DFT results

## bcc Mo(211) under a thin melt-quenched SiO2 layer deposited with about 4 extra O atoms per nm², layer areal density 43 atoms/nm², average of 2 samples, 146 Å² in-plane cell
DFT (r2SCAN) results
remark: a learned potential made the layer
average interfacial Mo-O bond length (added atoms to substrate): 2.15 angstrom
average interfacial Mo-Si bond length (added atoms to substrate): 2.73 angstrom